DFT results

Within r²SCAN+U, the point defect v<sub>O</sub><sup>0</sup> in Bi<sub>17</sub>W<sub>3</sub>O<sub>34</sub> (space group P1) (O-rich) is found to have a formation energy of 3.11 eV.
Interstitial H in In4AsP3 (space group P-43m) was studied in r²SCAN+rVV10 (remark: may include the filling of a band), where its binding energy of one added H atom equals -1.59 eV.
Within r²SCAN+rVV10, a (001)-oriented La<sub>2</sub>Bi<sub>4</sub>O<sub>8</sub>Te surface (space group P4/mmm) is found to have a surface energy of 0.39 J/m2.
Within r²SCAN+U+rVV10, Tl4Cu11Sn3O18 (space group C2/m) (remark: the magnetic order is undecided) is found to have a largest atomic moment of 0.65 μB, a magnetisation of 0.07 T and a lead of parallel spins over the best other order of -4 meV per magnetic atom.